Computed values

[r2SCAN meta-GGA] Ti2CdC (P63/mmc): magnetic moment = 0.0 μB per atom
[r2SCAN meta-GGA] Nb₂ZrC₂ (R3̄m): magnetic moment = 0.0 μB per atom
[r²SCAN+U] cobalt titanate (R3̄): magnetic moment = 0.0 μB per atom
[DFT (PBEsol)] Ga₂Ti₆C (P4/mmm): magnetic moment = 0.0 μB per atom
[r2SCAN meta-GGA] Mn₂K₂Si₃O₉ (Pc): magnetic moment = 0.0 μB per atom
[r2SCAN meta-GGA] AlFeSi (P4mm): magnetic moment = 0.0 μB per atom
[r2SCAN meta-GGA] CuHfGeAs (P4/nmm): magnetic moment = 0.0 μB per atom
[r2SCAN meta-GGA] K2GeOS2 (C2/m): magnetic moment = 0.0 μB per atom
[r²SCAN+rVV10] In4Bi3P (P-43m): magnetic moment = 0.0 μB per atom
[r2SCAN meta-GGA] CaTaN2 (R-3m): magnetic moment = 0.0 μB per atom
[r²SCAN+rVV10] Er₅Ge₃N (P6₃/mcm) (remark: 4f moments left out): magnetic moment = 0.0 μB per atom
[r2SCAN meta-GGA] Zr2TiN (Immm): magnetic moment = 0.0 μB per atom
[r2SCAN meta-GGA] CrScMgS₄ (Imma): magnetic moment = 0.0 μB per atom
[r2SCAN meta-GGA] zircon-type ScAsO4 (I41/amd): magnetic moment = 0.0 μB per atom
[r2SCAN meta-GGA] GaTcV (I4mm): magnetic moment = 0.0 μB per atom
[r2SCAN meta-GGA] CaB2C2 (I4/mcm): magnetic moment = 0.0 μB per atom
[r2SCAN meta-GGA] W5Mn4Ru (P4/mmm) (remark: the magnetic order is undecided): magnetic moment = 0.0 μB per atom
[r2SCAN meta-GGA] Y₂AsS (R3̄m): magnetic moment = 0.0 μB per atom
[r2SCAN meta-GGA] Tm5In2Bi2 (Cmce) (remark: 4f moments left out; the magnetic order is undecided): magnetic moment = 0.1 μB per atom
[r²SCAN+U] Mn23FeO32 (P-1): magnetic moment = 0.3 μB per atom
[r2SCAN meta-GGA] Ti₅CO₂N₂ (R3̄m) (remark: the magnetic order is undecided): magnetic moment = 0.0 μB per atom
[r2SCAN meta-GGA] Ta₅Sr₂O₉ (P4/mmm): magnetic moment = 0.0 μB per atom
[r2SCAN meta-GGA] SnNi₂P (Pnma): magnetic moment = 0.0 μB per atom
[r2SCAN meta-GGA] Zn₁₆Cu₇Zr₆ (Fm3̄m): magnetic moment = 0.0 μB per atom
[r²SCAN+rVV10] GaCdSbTe (R3m): magnetic moment = 0.0 μB per atom
[r2SCAN meta-GGA] Sr₂TeF₂ (I4/mmm): magnetic moment = 0.0 μB per atom
[r²SCAN+rVV10] anorpiment (arsenic trisulfide): magnetic moment = 0.0 μB per atom
[r²SCAN+rVV10] Ti₃MnSe₆ (R3̄): magnetic moment = 0.3 μB per atom
[r2SCAN meta-GGA] AlLa (Cmcm): magnetic moment = 0.0 μB per atom
[r²SCAN+U] Cs3Co2F9 (C2/c) (remark: the magnetic order is undecided): magnetic moment = 0.6 μB per atom
[r2SCAN meta-GGA] Heusler AlTiPd₂ (Fm3̄m): magnetic moment = 0.0 μB per atom
[r2SCAN meta-GGA] In₂LaBr₅ (Pnma): magnetic moment = 0.0 μB per atom